Compound  Symmetry  Functional  Density of states within about 0.2 eV of the Fermi energy [states/eV per atom]  Average Fermi velocity [10⁵ m/s]  Spin polarisation of the electronic states near the Fermi level [%]  Maximum local spin moment [μB]
Fe2AsI  P4mm  PBE+D3(BJ)  0.566  3.129  -6.69  2.252